- gas-phase ligand exchange PtH2(MeCp)(CH3) + SiH4 → PtH3(MeCp) + SiH3CH3: transition-state theory with Eckart tunneling on PBE0-D3(BJ)//ωB97X-D3(BJ) (remark: not checked against measurements; a far lower saddle may exist) log10 of the rate constant in cm³ molecule⁻¹ s⁻¹ (100 °C, high-pressure limit) -38.6, log10 of the rate constant in cm³ molecule⁻¹ s⁻¹ (200 °C, high-pressure limit) -33.3, log10 of the rate constant in cm³ molecule⁻¹ s⁻¹ (300 °C, high-pressure limit) -29.8, log10 of the rate constant in cm³ molecule⁻¹ s⁻¹ (400 °C, high-pressure limit) -27.4
- 4H-SiC in P63mc, Y on Si's site, on the quasi-cubic site of Si, net spin 0 μB at charge +1 and 1 μB at charge 0: HSE06 (remark: the spin is unsure; may be a broken-symmetry spin state) transition level above valence band (+1/0) 0.24 eV, transition level below conduction band (+1/0) 2.90 eV
- amorphous 2:1:3 indium-gallium-zinc oxide, O atom (neighbours Ga at 1.85 Å (which has 4 O), Zn at 2.08 Å (4 O), Zn at 2.15 Å (4 O), In at 2.17 Å (6 O); 2.29 Å from the defect) at an O vacancy holding one H (charge +1; as H on metal; the missing O was bonded to 1 Ga and 2 Zn; nearest metals Ga at 1.8 Å, Zn at 1.9 Å, Zn at 2.1 Å, Zn at 2.9 Å and Ga at 3.3 Å): r2SCAN (remark: not checked against measurements; a learned potential made the glass; without the cell's charged background, about 0.2 eV higher per unit of positive charge; with the core hole its sign may differ) initial-state O 1s binding-energy shift (relative to its element's mean in the defect-free film) 0.23 eV, initial-state O 1s binding-energy shift (relative to the same atom without the defect) 0.60 eV
- outward hopping of F at the Sc termination of ScSi(010), axes c < a < b, the most weakly bound atom of an adsorbed layer of 5.2 F atoms/nm² (3 per cell), with the others left on the surface, from its most stable site up to 2.15 Å deep to that on the surface: r2SCAN+rVV10 + harmonic transition-state theory on rescaled rev-vdW-DF2 geometries and vibrations (remark: not checked against measurements; a lower route may have been missed; the saddle leads to a state with another adatom moved) log10 of the rate constant in s⁻¹ (200 °C) 10.0, log10 of the rate constant in s⁻¹ (300 °C) 10.5, log10 of the rate constant in s⁻¹ (400 °C) 10.8
- Al3Sc (scandium trialuminide) in Pm-3m, no. 221, L12 structure, in compression along [111], other stresses relaxed: PBEsol true compressive stress (at 12% compressive strain) 29.2 GPa
- gaseous Sn(OMe)3, name: trimethoxotin: binary-encounter-Bethe (BEB) theory on G0W0 levels//ωB97X-D3(BJ) (remark: not checked against measurements) total electron-impact ionization cross section at 10 eV 0.0921 Å², total electron-impact ionization cross section at 12 eV 0.808 Å², total electron-impact ionization cross section at 15 eV 2.49 Å², total electron-impact ionization cross section at 20 eV 6.47 Å², total electron-impact ionization cross section at 30 eV 12.3 Å², total electron-impact ionization cross section at 50 eV 17.3 Å²
- Co(0001) slab, initially bare, with Cl surface coverage of 19.0 atoms per square nanometre, reaction HCl(g) → Cl(surface) + 1/2 H2(g), 0.63 nm² cell: r2SCAN+rVV10 (remark: this method missed its lab check; a lower structure may exist; a rebuilt layer, which a real surface needn't reach) mean reaction energy (from zero up to this coverage) -0.82 eV
- gas-phase formation of AlClI2 and CH4 from Al(CH3)ClI and HI by protonolysis: ωB97X-D3(BJ) Al-C distance (reacting bond in the first reactant) 1.93 Å, Al-C Mayer bond order (reacting bond in the first reactant) 1.13, Hirshfeld charge on the Al in the first reactant 0.50 e, H-I distance (reacting bond in the second reactant) 1.61 Å, H-I Mayer bond order (reacting bond in the second reactant) 0.99
- the gas-phase ligand exchange WHBr4 + SiH4 → WH2Br3 + SiH3Br: PW6B95-D3(BJ)//ωB97X-D3(BJ) (ωB97X-V for some structures) (remark: not checked against measurements; strong spin-orbit coupling is left out) activation enthalpy at 298 K (from separated reactants, doublet path) 39.5 kJ/mol
- zinc-blende InP in F-43m, vacancy of In next to interstitial H, charge -1, spin 1/2, about Cs symmetry, nucleus: P with 4 In at 2.56 to 2.57 Å, 4.05 Å from the atom with the most spin: HSE06 (remark: the isotropic part lacks core polarization) principal ³¹P hyperfine value (smallest in size) 14.7 MHz, principal ³¹P hyperfine value (middle in size) 15.4 MHz, principal ³¹P hyperfine value (largest in size) 59.6 MHz
- clean (-111) surface of monoclinic HfO2, one impact of a neutral 25 eV Xe atom, incident along the normal, on a line that passes 0.80 Å from O 1.2 Å below the top and 1.59 Å from Hf 1.2 Å below the top, slab at 0 K: r2SCAN molecular dynamics (remark: not checked against measurements; one trajectory, not a mean) kinetic energy of the reflected Xe 3.97 eV, share of its energy that the reflected Xe keeps 15.9 %, exit angle of the reflected Xe (from the normal) 21 degrees, scattering angle of the reflected Xe (from its incident direction) 159 degrees
- amorphous In-Ga oxide (In:Ga = 2:1), O atom (bonded to 3 In and 1 Ga; 2.36 Å from the defect) at an O vacancy holding two H (charge +2; as one H on metal and a hydroxyl; the missing O was bonded to 2 In and 1 Ga; nearest metals Ga at 1.9 Å, In at 2.2 Å, In at 2.2 Å, In at 3.4 Å and In at 3.7 Å): r2SCAN (remark: such values missed their lab check; a learned potential made the glass) quadrupole coupling C_Q of ¹⁷O 2.18 MHz, field-gradient asymmetry η 0.86
- gaseous CH3I, name: iodomethane: G0W0@ωB97X-D3(BJ)//ωB97X-D3(BJ) (remark: not checked against measurements) binding energy of occupied level 4 (counted from the highest, with levels of like energy grouped) 20.4 eV, binding energy of occupied level 5 (counted from the highest, with levels of like energy grouped) 24.0 eV
- V_O–N complex near the o-HfO2(100)/a-SiO2 interface, 0.3 Å into the orthorhombic HfO2 from interface 1: HSE06 (remark: one site in one model; the defect moves or rebonds away from this site; includes a wider rearrangement of the stack; not checked against measurements) binding energy (positive if bound) relative to a free N atom (Fermi level at the VBM of orthorhombic HfO2) 8.47 eV
- amorphous In-Ga-O with In:Ga = 1:2, Ga atom (bonded to 6 O; to 5 O without the defect; 2.49 Å from the defect) at interstitial H (charge -1; as a hydroxyl; nearest metals Ga at 2.5 Å, Ga at 2.5 Å, Ga at 2.5 Å, Ga at 2.6 Å and In at 2.8 Å): HSE06 on r2SCAN geometries (remark: such values missed their lab check; a learned potential made the glass; metals trap two of the electrons, and in HSE06 such forms are almost never as stable as charge +1; includes a lasting rearrangement of the glass) quadrupole coupling C_Q of ⁷¹Ga -19.9 MHz
- initially bare GaN(10-10), after replacing 2 N by 3 O at 6.1 places per nm², 0.99 nm² cell: HSE06//r2SCAN+rVV10 highest occupied level of the slab's upper half (relative to vacuum) -8.86 eV, lowest unoccupied level of the slab's upper half (relative to vacuum) -4.70 eV
- adsorbate-free Rh(111) surface, ordered monolayer of the phosphonic acid C10H6F17O3P (R-PO(OH)2 → RPO3* + H2, R = 1H,1H,2H,2H-perfluorodecyl): r2SCAN+rVV10 on rev-vdW-DF2 geometries (remark: not checked against measurements; a small difference, which magnifies errors) reaction energy per added molecule (on going from 2.30 to 2.68 per nm², negative if favourable) -2.2 eV, reaction energy per added molecule (on going from 2.68 to 3.22 per nm², negative if favourable) -2.2 eV
- SrTiO3 in Pm-3m, cleavage on the (111) plane, cubic perovskite structure, a cut that shares one atomic plane's atoms between the two sides, with O outermost on one side and Sr and O on the other: r2SCAN (remark: in r2SCAN the structure is unstable, or nearly so, even before it's strained; this cut was chosen for its relaxed work, and a flat one may break fewer bonds) traction (at a rigid opening of 0.15 Å) 18.5 GPa, traction (at a rigid opening of 0.3 Å) 29.3 GPa, traction (at a rigid opening of 0.45 Å) 34.3 GPa, traction (at a rigid opening of 0.6 Å) 35.2 GPa, traction (at a rigid opening of 0.8 Å) 33.0 GPa, traction (at a rigid opening of 1.05 Å) 27.9 GPa
- interstitial H near the interface of HfO2/SiO2 on Si(110), 3.4 Å into the Si from interface 1, the upper (110) face of Si against SiO2, bonded to 2 Si at charge +1, bonded to 1 Si at charge -1: TASK (remark: one site in one model; its depth differs with its charge; the same calculation in HSE06 missed its lab check) transition level above valence band of Si (+1/-1) 0.70 eV
- bare Al(111), C atom (bonded to F and 2 C; one of 2 alike) of intact adsorbed hexafluorobutadiene, coverage 0.91 per nm²: r2SCAN on r2SCAN+rVV10 geometries (remark: at best metastable, as a reacted form is lower) Bader charge of C (ground state) 0.56 e, Bader charge of C (with the core hole, counting its charge) -0.52 e, adsorbate's gain of Bader electrons with the core hole (which overstates the charge transfer) 0.63
- N diffusion into the Al/Ru-terminated RuAl(110) surface, 1.3 N atoms/nm², from its most stable site on the surface to that up to 2.15 Å deep: RPBE + harmonic transition-state theory on rescaled rev-vdW-DF2 geometries and vibrations (remark: not checked against measurements) log10 of the rate constant in s⁻¹ (200 °C) -4.4, log10 of the rate constant in s⁻¹ (300 °C) -1.4, log10 of the rate constant in s⁻¹ (400 °C) 0.7
- aluminum-doped monoclinic ZrO2 (P21/c) with a dopant cation fraction of 12.5%, compensating oxygen vacancies at a site fraction of 3.12% and the dopants filling neighboring cation planes one by one along the polar phase's c direction, stress-free, Zr28Al4O62 cell: r2SCAN+rVV10 (remark: the monoclinic phase is strongly distorted) mean static permittivity (at fixed strain) 19.0, lowest principal static permittivity (at fixed strain) 16.2, middle principal static permittivity (at fixed strain) 18.8, highest principal static permittivity (at fixed strain) 22.0
- V_OH defect (one H inside an O vacancy) in a-In-Sn-Zn-O with In:Sn:Zn = 1:1:1, charge -1, with H bonded to In at 1.97 Å, In at 2.02 Å, and 2.63 Å from the nearest O: r2SCAN (remark: a learned potential made the glass; this method's wavenumbers just missed their lab check) highest harmonic wavenumber of H 1124 cm-1, Bader charge of H -0.49 e
- appearance of Cl⁺ from gaseous Zn(SiCl3)Cl under electron impact (co-products: Zn(SiCl3) + 2 e⁻): CCSD(T)//ωB97X-D3(BJ) (remark: not checked against measurements) thermochemical threshold energy at 0 K 17.45 eV